DFT results

compound; case; functional; shortest Zr-O bond distance [Å]; d_max(Zr–O) [Å]; shortest Zr-F bond distance [Å]; d_max(Zr–F) [Å]
fluorinated (001) surface of monoclinic ZrO2 with a bridging F coverage of 7.5 nm⁻²; "surface Zr atom (bonded to 5 O and 2 F; 1.4 Å below the surface's top heavy atom; one of 4 alike)"; r2SCAN+rVV10; 1.97; 2.31; 2.14; 2.15